{"compound": "Hf2GeN", "space_group": "P63/mmc", "method": "PET-OMat-S (machine-learned potential)", "remark": "without LO-TO splitting", "highest phonon wavenumber at q = 0 (without LO–TO splitting) [1/cm]": 510}
{"compound": "InZrHf2", "space_group": "P4/mmm", "method": "optB88-vdW", "remark": "without LO-TO splitting", "highest phonon wavenumber at q = 0 (without LO–TO splitting) [1/cm]": 169}
{"compound": "Al2MgSe4", "space_group": "P-42m", "method": "PBEsol", "remark": "without LO-TO splitting", "highest phonon wavenumber at q = 0 (without LO–TO splitting) [1/cm]": 411}
{"compound": "BaIrRhO6", "space_group": "P312", "system": "-1% uniaxial strain along [0001]", "method": "SevenNet-0 (machine-learned potential)", "remark": "without LO-TO splitting", "highest phonon wavenumber at q = 0 (without LO–TO splitting) [1/cm]": 595}
{"compound": "InNaCs2H6", "space_group": "Fm-3m", "method": "PBEsol+D3(BJ)-ATM", "remark": "without LO-TO splitting", "highest phonon wavenumber at q = 0 (without LO–TO splitting) [1/cm]": 1373}
{"compound": "KBrCl2", "space_group": "R-3m", "method": "r2SCAN", "remark": "without LO-TO splitting", "highest phonon wavenumber at q = 0 (without LO–TO splitting) [1/cm]": 272}
{"compound": "InAuHf", "space_group": "F-43m", "method": "PBEsol", "remark": "without LO-TO splitting", "highest phonon wavenumber at q = 0 (without LO–TO splitting) [1/cm]": 161}
{"compound": "Ga3CuAs2Te2", "space_group": "P-4m2", "method": "PET-OMat-S+D3(BJ) (machine-learned potential)", "remark": "without LO-TO splitting", "highest phonon wavenumber at q = 0 (without LO–TO splitting) [1/cm]": 256}
{"compound": "Au4GeBi2S", "space_group": "I-42m", "system": "lattice fixed to that of In4GeBi2S", "method": "r2SCAN", "remark": "without LO-TO splitting", "highest phonon wavenumber at q = 0 (without LO–TO splitting) [1/cm]": 142}
{"compound": "CoReB2", "space_group": "Amm2", "method": "r2SCAN", "remark": "without LO-TO splitting", "highest phonon wavenumber at q = 0 (without LO–TO splitting) [1/cm]": 742}
{"compound": "HfRh", "space_group": "Pm-3m", "method": "SOGGA11", "remark": "without LO-TO splitting", "highest phonon wavenumber at q = 0 (without LO–TO splitting) [1/cm]": 113}
{"compound": "GaIn5N5As", "space_group": "P3m1", "method": "PBEsol", "remark": "without LO-TO splitting", "highest phonon wavenumber at q = 0 (without LO–TO splitting) [1/cm]": 600}